Within DFT-HSE06, N on O's site in Y3IrO6 (R-3) (site 18f at 0.03 0.2 0.89) (remark: further charges may be stable) is found to have an acceptor ionization energy (0/1-) of 0.67 eV and an E_CBM - E(0/1-) of 3.18 eV.

Within r²SCAN with HSE06 band edges, antisite arsenic on the gallium sublattice in CuPt-ordered GaAs0.5P0.5 (R3m, rhombohedral) (site 3a at 0 0 0) is found to have a number of unpaired spins in charge state +2 of 0.00, a number of unpaired spins in charge state +1 of 1, a number of unpaired spins in charge state 0 of 0.00 and a number of unpaired spins in charge state -1 of 1.

Within DFT-r2SCAN, a (001) slab of FeSiB (C2/m, monoclinic) (Si termination above Fe) is found to have a local magnetic moment of the topmost Fe atoms of 1.41 μB.

Interstitial hafnium in ordered Hf0.75Zr0.25O2 (P-1, triclinic) (in the growth that favours it most) was studied in r²SCAN with HSE06 band edges, where its formation energy (E_F = E_g/2) equals 0.85 eV.

The (111) surface of DyPd2Sn (Fm-3m) (ending in half a plane of Dy over Pd) was studied in DFT-r2SCAN, where its mean tensile surface stress (τ_11 + τ_22)/2 equals 2.7 N/m.

Within DFT-r2SCAN, a (10-11) slab of Sr6Ga5N (strontium gallium nitride) (R-3c, rhombohedral) (Ga termination above Sr, SrGa (out of Sr2Ga) and Sr) is found to have an electron work function of 2.66 eV.

A (100) slab of ferropseudobrookite (iron dititanate) (half a plane of FeTi2O5 termination above FeTi2O5) was studied in r²SCAN+U, where its mean tensile surface stress (τ_11 + τ_22)/2 equals 2.1 N/m.

Within DFT-HSE06, the (001) surface of SnN2Se2 (C2/m) (ending in Se over Sn, from the bulk band edges) is found to have an EA of 5.10 eV.